Calculated properties

Compound  Space group  System  Theory  Result
LaPt<sub>6</sub>Ga<sub>4</sub>  P-6m2, hexagonal  mercury dopant on a gallium site (9-fold site), 1 in 12  r²SCAN+SOC  D(E) averaged from about 0.4 eV below to about 0.4 eV above E<sub>F</sub> 0.395 states/eV per atom
Li<sub>3</sub>LaAs<sub>2</sub>(10-10)  P-3m1, trigonal  7.5 Å film  r²SCAN  calculated minimum direct band gap 0.883 eV